Simulation summary

WB₂O₆ (space group C2/m, monoclinic)
functional: r²SCAN+rVV10
gap slope with pressure: 46.7 meV/GPa
computed gap slope with log volume: -1.30 eV
computed least direct gap slope with log volume: -1.30 eV
hydrostatic bulk modulus: 27.7 GPa

Ba3In2MoO9 (space group P-3m1)
functional: r2SCAN meta-GGA
nearest neighbours (Mo–O): 1.93 Å
nearest neighbours (In–O): 2.08 Å
nearest neighbours (Ba–O): 2.83 Å